Simulation summary

amorphous HfO$_{2}$ with 6.7 OH groups/nm², surface Hf atom (bonded to 7 O, and to O of the adsorbate; 3.3 Å below the adsorbate-free surface's top heavy atom) beside reacted MeSO3H (split into CH3O3S (on Hf) and H (on O)), adsorbate coverage of 0.84 per nm² / r2SCAN on r2SCAN+rVV10 geometries (remark: one small patch, and a learned potential made the glass; other products may be lower) / Bader atomic charge q(Hf) in the electronic ground state 2.66 e / Bader atomic charge q(Hf) in the core-hole final state, hole charge counted 2.80 e
amorphous HfO$_{2}$ capacitor with Ti$_{3}$AlC(001) electrodes, Hf atom (bonded to 6 O at 1.95 to 2.26 Å; 3.1 Å into the amorphous HfO2 from the electrode's outer plane) in a stack / r²SCAN (remark: one small model of the interface; the stack's own moments are left out) / net atomic charge of Hf from Bader analysis of the ground state 2.66 e / electron gain Δn at the core-hole site (bands within ~1 eV of E$_{F}$) 0.62
Hf adatom on a free-standing 1H-MoS$_{2}$ monolayer containing a single top-layer S vacancy, adatom arriving from the upper side, at its relaxed position / r2SCAN+rVV10 / QTAIM charge of Hf 1.37 e / atomic moment of hafnium by Hirshfeld analysis 0.00 μB / net magnetic moment (spin) 0 μB / closest Hf–Mo distance 2.69 Å
β-Si3N4(0001) with 6.0 NH2 and 6.0 NH per nm², Hf atom (in Cl2H3HfN2; bonded to 2 N and 2 Cl, and to 4 N of the surface) of the adsorbed product of the step N-HfCl3* + N2H4 → N-HfCl2(NHNH2)* + HCl (earlier: HfCl4 binds at N-H and loses Cl as HCl), coverage 0.67 per nm² / r2SCAN on r2SCAN+rVV10 geometries (remark: the product may have lower forms) / Bader atomic charge q(Hf) in the electronic ground state 2.44 e / Bader atomic charge q(Hf) in the core-hole final state, hole charge counted 2.43 e / number of electrons gained by the adsorbate on core-hole formation from Bader analysis, which overestimates the charge transfer 0.54